1. Nb1 O5 Ta1 in Pmc2₁, no. 26, -3% uniaxial strain parallel to [100]: SevenNet-0 (machine-learned potential) energy difference ΔE with respect to the unstrained lattice 9.386 meV atom⁻¹, uniaxial stress σ (positive in tension) -7.409 GPa
2. chalcopyrite silver indium disulfide in I4̄2d, no. 122, ε_biax = -3% in the (110) plane: SevenNet-l3i5 (machine-learned potential) energy difference ΔE with respect to the unstrained lattice 11.31 meV atom⁻¹, average in-plane stress (tensile positive) -2.349 GPa
3. Au1 Sn2 in I4/mmm, no. 139, ε_biax = -1.2% in the (001) plane: DFT (PBEsol) energy difference ΔE with respect to the unstrained lattice 2.349 meV atom⁻¹, average in-plane stress (tensile positive) -1.324 GPa
4. Ge1 O8 Si2 Zr1 in I4̄, no. 82, ε_biax = -0.75% in the (001) plane: rigid-ion Morse (force field) energy difference ΔE with respect to the unstrained lattice 2.049 meV atom⁻¹, average in-plane stress (tensile positive) -4.456 GPa
5. Mo3 S8 W1 in Imm2, no. 44, ε_biax = -2.25% in the (010) plane: PBE+D3(BJ) energy difference ΔE with respect to the unstrained lattice 16.99 meV atom⁻¹, average in-plane stress (tensile positive) -7.045 GPa
6. Ni1 Si4 Ti1 in R3̄m, no. 166, -3% uniaxial strain parallel to [11̄00]: SevenNet-0 (machine-learned potential) energy difference ΔE with respect to the unstrained lattice 2.812 meV atom⁻¹, uniaxial stress σ (positive in tension) -1.951 GPa
7. aluminum orthoniobate (AlNbO₄) in Imm2, no. 44, ε_biax = +3% in the (001) plane: DFT (PBE) energy difference ΔE with respect to the unstrained lattice 10.14 meV atom⁻¹, average in-plane stress (tensile positive) 3.228 GPa
8. 2H-carborundum in P6₃mc, no. 186, -1.5% axial strain along [0001] at fixed cross-section: Tersoff (force field) energy difference ΔE with respect to the unstrained lattice 4.102 meV atom⁻¹, uniaxial stress σ (positive in tension) -8.784 GPa
9. hexagonal close-packed metallic silver, ε_biax = +2.4% in the (101̄0) plane: PET-OMat-S (machine-learned potential) energy difference ΔE with respect to the unstrained lattice 6.467 meV atom⁻¹, average in-plane stress (tensile positive) 2.367 GPa
10. Ga2 Ti1 Zn1 in P4/mmm, no. 123, +1.5% uniaxial strain parallel to [001]: PET-OMat-S (machine-learned potential) energy difference ΔE with respect to the unstrained lattice 1.631 meV atom⁻¹, uniaxial stress σ (positive in tension) 2.283 GPa
11. Ba2 O9 Sr1 Ti3 in Cm, no. 8, ε_biax = +0.5% in the (001) plane: DFT (PBE) energy difference ΔE with respect to the unstrained lattice 0.379 meV atom⁻¹, average in-plane stress (tensile positive) 1.260 GPa
12. Cd2 Mg1 S1 Te2 in Imm2, no. 44, ε_biax = +3% in the (100) plane: DFT (LDA) energy difference ΔE with respect to the unstrained lattice 11.73 meV atom⁻¹, average in-plane stress (tensile positive) 2.184 GPa
13. B2NP in R3m, +1.5% biaxial strain in the (0001) plane, other dimensions held: DFT (PBE) energy difference ΔE with respect to the unstrained lattice 6.123 meV atom⁻¹, average in-plane stress (tensile positive) 7.349 GPa
14. Ga2TeSe in P3m1, +0.8% uniaxial strain along [11-20]: MACE-MPA-0+D3(BJ) (machine-learned potential) energy difference ΔE with respect to the unstrained lattice 0.337 meV atom⁻¹, uniaxial stress σ (positive in tension) 0.500 GPa
15. Cd2 S3 Se1 Zn2 in R3m, no. 160, -1.5% uniaxial strain parallel to [0001]: SevenNet-0+D3(BJ) (machine-learned potential) energy difference ΔE with respect to the unstrained lattice 1.283 meV atom⁻¹, uniaxial stress σ (positive in tension) -1.179 GPa
16. Co1 P2 Zr1 in P4/nmm, no. 129, +2% uniaxial strain parallel to [001]: MACE-MPA-0 (machine-learned potential) energy difference ΔE with respect to the unstrained lattice 2.578 meV atom⁻¹, uniaxial stress σ (positive in tension) 3.024 GPa
17. Ta2WMo3C6 in Cm, +4.5% uniaxial strain along [001]: PET-OMat-S (machine-learned potential) energy difference ΔE with respect to the unstrained lattice 19.63 meV atom⁻¹, uniaxial stress σ (positive in tension) 12.30 GPa
18. Al4 As5 Ga2 P1 in P3m1, no. 156, shear strain of +2.4% between the [0001] and [11̄00] directions: PBEsol+D3(BJ) energy difference ΔE with respect to the unstrained lattice 1.267 meV atom⁻¹, tangential stress 0.768 GPa
19. Sr2HfRuO6 in P4/mmm, -1.5% biaxial strain in the (110) plane: SevenNet-l3i5 (machine-learned potential) energy difference ΔE with respect to the unstrained lattice 6.802 meV atom⁻¹, average in-plane stress (tensile positive) -5.565 GPa
20. Ge9 Si3 Sn4 in P3m1, no. 156, +3% uniaxial strain parallel to [0001]: GFN1-xTB (tight binding) energy difference ΔE with respect to the unstrained lattice 6.341 meV atom⁻¹, uniaxial stress σ (positive in tension) 2.351 GPa
21. orthorhombic tridymite (SiO2) in C2221, -4.5% uniaxial strain along [010], other dimensions held: PET-OMAD-S (machine-learned potential) energy difference ΔE with respect to the unstrained lattice 6.706 meV atom⁻¹, uniaxial stress σ (positive in tension) -3.132 GPa
22. caesium calcium hydride (CsCaH₃) in Pm3̄m, no. 221, ε_biax = -1% in the (111) plane: CHGNet 0.3.0 (machine-learned potential) energy difference ΔE with respect to the unstrained lattice 0.351 meV atom⁻¹, average in-plane stress (tensile positive) -0.360 GPa
23. MgCuPCl in Pmm2, -1.5% uniaxial strain along [100]: SevenNet-0 (machine-learned potential) energy difference ΔE with respect to the unstrained lattice 0.417 meV atom⁻¹, uniaxial stress σ (positive in tension) -0.455 GPa
24. As5 In6 P1 in P3m1, no. 156, ε_biax = -1.2% in the (0001) plane: r²SCAN+D3(BJ)-ATM energy difference ΔE with respect to the unstrained lattice 3.290 meV atom⁻¹, average in-plane stress (tensile positive) -1.609 GPa
25. Ge1 O8 Si1 Sn2 in C2, no. 5, under biaxial strain of +1.5% in the (100) plane, other dimensions fixed: SevenNet-0 (machine-learned potential) energy difference ΔE with respect to the unstrained lattice 0.607 meV atom⁻¹, average in-plane stress (tensile positive) 0.361 GPa
26. Hf3 Si8 Ti5 in Pm, no. 6, ε_biax = +1.5% in the (001) plane: PET-MAD-S 1.6 (machine-learned potential) energy difference ΔE with respect to the unstrained lattice 6.446 meV atom⁻¹, average in-plane stress (tensile positive) 4.295 GPa
27. Al3 Mg1 in Cmmm, no. 65, under biaxial strain of +3% in the (001) plane, other dimensions fixed: PBE+D4 (remark: doubtful) energy difference ΔE with respect to the unstrained lattice 14.75 meV atom⁻¹
28. Al1 Bi2 Ga1 in P3m1, no. 156, ε_biax = +1% in the (0001) plane: DFT (PBEsol) energy difference ΔE with respect to the unstrained lattice 1.746 meV atom⁻¹, average in-plane stress (tensile positive) 0.893 GPa
29. Hf4 O7 S1 in P1, no. 1, +2% uniaxial strain parallel to [010]: SevenNet-l3i5 (machine-learned potential) energy difference ΔE with respect to the unstrained lattice 2.440 meV atom⁻¹, uniaxial stress σ (positive in tension) 3.206 GPa
30. α-trisilicon tetranitride, ε_biax = +0.5% in the (0001) plane: GFN1-xTB (tight binding) energy difference ΔE with respect to the unstrained lattice 0.617 meV atom⁻¹, average in-plane stress (tensile positive) 1.756 GPa
31. Ag1 La1 O2 in P6̄m2, no. 187, under biaxial strain of -4.5% in the (0001) plane, other dimensions fixed: PBEsol+D3 (remark: doubtful: it includes the strain energy of another functional's geometry) energy difference ΔE with respect to the unstrained lattice -6.483 meV atom⁻¹
32. vacancy-ordered double perovskite cesium hexachlorotellurate(IV), -1.6% uniaxial strain parallel to [110]: DFT (PBE) energy difference ΔE with respect to the unstrained lattice 0.760 meV atom⁻¹, uniaxial stress σ (positive in tension) -0.220 GPa